Simulation summary

Calculations on CaPbCu2F8 in P4/mcc with r²SCAN+U yield a bulk modulus of 82 GPa. Calculations on the (011) facet of Mn2Cu in Fddd with r2SCAN yield a work function of 4.40 eV. Calculations on Fe3TeI5 in Cm with r²SCAN+U+rVV10 yield a volume of 33.4 Å³/atom. Calculations on TlMg2OsO6 in C2 with HSE06 yield a calculated least direct gap of 2.24 eV and a density of 7.54 g/cm³. Calculations on BiCu4O3 in P-1 with r²SCAN+rVV10 yield a density of 8.17 g/cm³, an energy above competing phases of 116 meV/atom, a cohesive energy of 4.07 eV/atom and a states at Fermi level of 0.20 per eV per atom. With r²SCAN+rVV10, we obtain for Ni4P3 in P4/mmm (no spin) a density of 5.68 g/cm³, a cohesive energy of 4.78 eV/atom and a states at Fermi level of 0.628 per eV per atom. With r2SCAN, we obtain for Ga6Se in P-1 an energy of formation of -0.14 eV/atom. With r2SCAN, we obtain for MnFe8P in P63/mmc a volume of 11.8 Å³/atom.